γ'-molybdenum monocarbide (P6₃/mmc) by DFT (PBEsol) (remark: doubtful: it includes the strain energy of another functional's geometry) -> ΔH_f -0.12 eV per atom; vs lab value: MoC (phase not stated): formation enthalpy -2 kcal/mol, or -0.0434 eV/atom (298 K)
monoclinic SbBN₂ (C2/m), (100) in-plane biaxial strain of -1.2% by B3LYP -> calculated band gap 0.98 eV